At the DFT-PBEsol level, Pd2Au3Ag2Si3 (space group #10) shows a mean distance from the Ag site to its 10 nearest neighbours of 2.833 Å.